| crystal | case | theory | remark | result |
|---|---|---|---|---|
| wurtzite ZnO(0001) surface hydroxylated with 5.6 OH/nm² at bridging sites | reaction Mo(CO)6 → Mo(CO)5* + CO, 1.08 nm² periodic slab, gas held at 10 Pa | transition-state theory on r2SCAN+rVV10 | this method missed its lab check on sticking probabilities; the polar slab has an unscreened field | activation energy of the reaction from the adsorbed state, from the local Arrhenius slope at 250 °C 0.90 eV; log10 of the first-order pre-exponential factor for reaction of the adsorbed species in s⁻¹ at 250 °C 13.1; log10 of the forward rate constant from the adsorbed state (s⁻¹) at 250 °C 4.4; log10 of the reverse rate constant in s⁻¹ at 250 °C 4.4; decadic logarithm of the reaction probability per incident molecule at 250 °C -7.9 |
| Ru(0001) with O adatoms occupying 25% of the hcp hollow sites in a (2×2) array | reaction Ru(tmm)(CO)3 → Ru(tmm)(CO)2* + CO* (Ru(tmm)(CO)3 = tricarbonyl(trimethylenemethane)ruthenium) at a full inhibitor layer of (dimethylamino)trimethylsilane (bound by SiMe3(NMe2) → SiC3H9* + C2H6N*; 1.1 per nm²), 1.76 nm² periodic slab, gas held at 10 Pa | transition-state theory on rev-vdW-DF2//r2SCAN+rVV10 | not checked against measurements; a higher saddle may lie on the way; from a constrained structure, not a true saddle; the inhibitors move aside, over an unknown barrier; the product can fall back, so it assumes a further step that takes 1 s; with estimated vibrations | log10 of net reaction events per site per second at 150 °C, disregarding competing reactions 0.5; log10 of net reaction events per site per second at 250 °C, disregarding competing reactions -1.1; log10 of net reaction events per site per second at 350 °C, disregarding competing reactions -3.5 |
| bare Mo(110) | reaction MoCl5 → MoCl4* + Cl* at a full inhibitor layer of FC6H4NH2 (bound by FC6H4NH2 → C6H5NF* + ½ H2; 2.6 per nm²), 1.54 nm² cell, gas at 10 Pa | transition-state theory on r2SCAN+rVV10 | not checked against measurements; from a constrained structure, not a true saddle; the inhibitors move aside, over an unknown barrier; with estimated vibrations | decadic logarithm of the reaction probability per incident molecule at 400 °C 0.0 |
| bare Cu(111) | full inhibitor layer of dichlorodimethylsilane (bound by SiMe2Cl2 → SiC2H6Cl* + Cl*), 1.48 nm² cell, 2.0 molecules per nm² | r2SCAN+rVV10 | this layer may not form | widest opening diameter with the most weakly bound molecule removed 6.6 Å; fractional coverage based on van der Waals radii 0.86; largest opening diameter 1.3 Å; mean height of the topmost atoms of the molecules above the surface 4.1 Å |
| OH-terminated amorphous HfO2 (6.7 OH nm⁻²) | reaction [C6H6N]* + HfCp(OMe)3 → OMe* + [C6H6N]Hf(C5H5)(OMe)2 (HfCp(OMe)3 = (cyclopentadienyl)trimethoxohafnium) at a full inhibitor layer of aniline (bound by aniline + OH* → C6H6N* + H2O; 4.2 per nm²), A = 1.19 nm² per cell | ωB97M-V//r2SCAN+rVV10 | not checked against measurements; one patch of a glass that a learned potential made | apparent activation energy relative to the separated reactants 0.54 eV; Ea from the adsorbed state 1.35 eV; reaction energy to the adsorbed products, relative to the separated reactants -0.85 eV; ΔE, separated reactants → separated products 0.01 eV |
| clean tungsten (110) surface | reaction [C6H5N]H* + Ta(NMe2)5 → [C6H5N]Ta(NMe2)4* + HNMe2 (Ta(NMe2)5 = pentakis(dimethylamido)tantalum) at a full inhibitor layer of aniline (bound by aniline → C6H6N* + ½ H2; 2.7 per nm²), 1.48 nm² periodic slab, gas held at 10 Pa | transition-state theory on optB88-vdW//r2SCAN+rVV10 | not checked against measurements; with estimated vibrations | activation energy of the reaction from the adsorbed state, from the local Arrhenius slope at 250 °C 1.70 eV; log10 of the forward rate constant from the adsorbed state (s⁻¹) at 250 °C -6.7; log10 of the reverse rate constant in s⁻¹ at 250 °C 7.3; log10 k in s⁻¹ for the product desorption step at 250 °C 12.7; decadic logarithm of the reaction probability per incident molecule at 250 °C -15.7 |
| bare TiN(100) | inhibitor layer of phenylphosphonic acid (bound by PhPO3H2 → PC6H6O3* + ½ H2), 1.78 nm² cell, 0.6 molecules per nm² | r2SCAN+rVV10 | its electronic state is in doubt | fractional coverage based on van der Waals radii 0.26; largest opening diameter 10.1 Å; mean height of the topmost atoms of the molecules above the surface 4.5 Å |
| bare C54-phase TiSi2(001) | H2 adsorbed on a full inhibitor layer of acetic acid (bound by AcOH → C2H3O2* + H*; 3.2 per nm²), A = 1.57 nm² per cell | optB88-vdW//r2SCAN+rVV10 | r2SCAN+rVV10 missed its lab check on layers' densities and losses; the slab has a lower form | ΔE_ads for the molecularly adsorbed state (negative = stable) -0.13 eV |